compound	symmetry	theory	bulk elastic modulus [GPa]
Ta2Nb2Mo3Pt	Pmmm, orthorhombic	HSEsol	259
TiMo5Sb2	P-4m2, tetragonal	MACE-MPA-0 (machine-learned potential)	218
LiYI4	C2/m, monoclinic	PET-MAD-S 1.6+D3(BJ) (machine-learned potential)	14
CdTa2O6	C2/m	PET-OMAD-S (machine-learned potential)	114
Sc2RuNi	P4/mmm, tetragonal	r2SCAN	134
TaMo2N3	R32, rhombohedral	HSE06	384
TaRuPtNi	Pmmm, orthorhombic	PBEsol	284
Ti2RhSi2	P4/mbm	PBEsol	183